DFT results

compound	symmetry	theory	remark	result
Sr5LaSe6	#12	r²SCAN+rVV10	-	atomic volume 30 Å³/atom
Ti7MoN8	#225	r2SCAN meta-GGA	-	real part of the dielectric constant at a wavelength of 633 nm -13; Im(ε) at 633 nm 5.0
Ba6PtP	#12	r²SCAN+rVV10	-	mean Bader effective charge QB of Ba 0.64 e; mean Bader effective charge QB of Pt -1.92 e; mean Bader effective charge QB of P -1.95 e
Hf2AlSi2	#71	r2SCAN meta-GGA	metallic, and in good metals electrons carry most of the heat	κe (Wiedemann–Franz, 300 K) 33 W/(m K); Pugh's ratio B/G 1.68; longitudinal elastic wave velocity (vl) 5.49 km s⁻¹; vt 3.16 km s⁻¹; average speed of sound 3.51 km s⁻¹; Debye temperature TD 410 K; minimum lattice thermal conductivity 1.0 W/(m K)
La4Mg3Rh2	#10	r2SCAN meta-GGA	-	lightness (L*) 79; a* 0.00; CIELAB b* (+ yellow, − blue) 6; chroma C* 6
C8H6CrO3	#14	r²SCAN+rVV10 shifted to the HSE06 gap	-	refractive index n (λ → ∞) 1.86; electronic contribution to the dielectric constant 3.48; refractive index n (λ = 589 nm) 1.91; double refraction at long wavelengths 0.058; optical birefringence at 589 nm 0.069; constringence 25
MgPd2In	#63	r2SCAN meta-GGA	-	unscreened Drude plasma energy 7.04 eV; smallest principal Drude plasma energy ħω_p 6.91 eV; lowest-energy plasmon 11.77 eV; localised surface plasmon Q factor (−ε1/ε2) for 633 nm light 1.9; solar absorptance of an opaque sample 26 %; luminous transmittance of a 10 nm thick film 57 %
CoPd2	Immm	r2SCAN meta-GGA	-	d ln μ/d ln V of the magnetic moment μ -0.04; bulk modulus (K) 173 GPa
Zr2PdGe2	#127	r2SCAN meta-GGA	-	interband ε2 at 0.5 eV 37; interband ε2 at 0.75 eV 36; interband ε2 at 1 eV 38; interband ε2 at 1.25 eV 31; interband ε2 at 1.5 eV 23; interband ε2 at 2 eV 16
Pd9Au2Sb	#123	r2SCAN meta-GGA	-	mean interband ε″ (800–2500 nm) 61
Cs4Li2BiSb	#187	r²SCAN+rVV10	-	ΔEf -0.5 eV per atom
La2Pt3Al4Si	#115	r2SCAN meta-GGA	-	mean Bader effective charge QB of La 1.59 e; mean Bader effective charge QB of Pt -2.94 e; mean Bader effective charge QB of Al 1.76 e; mean Bader effective charge QB of Si -1.37 e
K3CaNp2O9	#156	r²SCAN+U	-	total spin magnetization with SOC 0.94 μB per formula unit
SrNbO2N (strontium niobium oxynitride)	#132	r2SCAN meta-GGA	-	NN Nb–O separation 2.02 Å; NN Nb–N separation 2.03 Å; NN Sr–O separation 2.69 Å; NN Sr–N separation 2.71 Å
InGaSnF6	#156	r²SCAN+rVV10	-	me* (DOS) 1.1 mₑ; conduction-band effective DOS at 300 K 2.8e+19 cm^-3; CB1–CB2 separation 1.26 eV; mh* 4.2 mₑ; hole DOS effective mass 7.0 mₑ; effective density of states in the valence band at 300 K 4.6e+20 cm^-3
FrNiAsO4	#148	r²SCAN+U	-	conduction-band effective mass 0.39 mₑ
La2ScInO	#123	r2SCAN meta-GGA	-	reflectance at 450 nm 53 %; reflectance at 550 nm 51 %; reflectance at 633 nm 52 %; reflectance at 650 nm 52 %
Rb2Zn5P4	#63	r2SCAN meta-GGA	-	me* (DOS) 0.36 mₑ; conduction-band effective DOS at 300 K 5.4e+18 cm^-3; CB1–CB2 separation 0.22 eV; mh* 0.58 mₑ; hole DOS effective mass 1.5 mₑ; effective density of states in the valence band at 300 K 4.7e+19 cm^-3
Bi3InTe6	#160	r2SCAN meta-GGA	-	r²SCAN energy gap without spin-orbit interaction 0.29 eV
RaHgAs2O7	P-1	r2SCAN meta-GGA	-	2p-projected electron count per O site in the occupied bands 5.0; occupied O 2p band center relative to the valence band maximum -2.68 eV
Ca4Cu2Zn3	#12	r2SCAN meta-GGA	-	atomic volume 23 Å³/atom
NiAgIn4	#123	r2SCAN meta-GGA	-	real part of the dielectric constant at a wavelength of 633 nm -0.76; Im(ε) at 633 nm 29
C6H12O2	P-1	r²SCAN+rVV10 shifted to the HSE06 gap	-	refractive index n (λ → ∞) 1.54; electronic contribution to the dielectric constant 2.36; refractive index n (λ = 589 nm) 1.55; double refraction at long wavelengths 0.080; optical birefringence at 589 nm 0.084; constringence 71
cubic neodymium aluminate	-	r2SCAN meta-GGA	-	5d-projected electron count per Nd site in the occupied bands 1.2; occupied Nd 5d band center relative to the valence band maximum -2.98 eV; 3p-projected electron count per Al site in the occupied bands 0.6; occupied Al 3p band center relative to the valence band maximum -4.34 eV; 2p-projected electron count per O site in the occupied bands 5.1; occupied O 2p band center relative to the valence band maximum -2.56 eV
CeNiBr6	#162	r²SCAN+U+rVV10	-	theoretical electronic band gap 1.1 eV
perovskite-type TmRh3B	-	r2SCAN meta-GGA	-	5d-projected electron count per Tm site in the occupied bands 1.9; EF-referenced center of mass of the occupied Tm 5d partial DOS -2.69 eV; 4d-projected electron count per Rh site in the occupied bands 8.3; EF-referenced center of mass of the occupied Rh 4d partial DOS -2.63 eV; 2p-projected electron count per B site in the occupied bands 2.4; EF-referenced center of mass of the occupied B 2p partial DOS -4.46 eV
GaCrO3	#15	r²SCAN+U	-	2p-projected electron count per O site in the occupied bands 5.0; occupied O 2p band center relative to the valence band maximum -3.54 eV
FeRh4Zn2In	#123	r2SCAN meta-GGA	-	reflectance at 450 nm 58 %; reflectance at 550 nm 57 %; reflectance at 633 nm 56 %; reflectance at 650 nm 56 %
V3CoNi4	#139	r2SCAN meta-GGA	-	bulk elastic modulus 220 GPa
RbTlCuBr6	#1	r²SCAN+rVV10	-	ΔE to next VB (same spin) 0.15 eV
Cs2LiScSb2	#72	r²SCAN+rVV10	-	main component Vzz of the EFG tensor at Sb 9.67 ×10²¹ V/m²; asymmetry parameter of the electric field gradient at Sb 0.25; magnitude of the Sb quadrupole coupling constant 127 MHz; highest Sb NQR frequency 37.6 MHz
RuI2Cl	#38	r²SCAN+rVV10	-	atomic volume 30 Å³/atom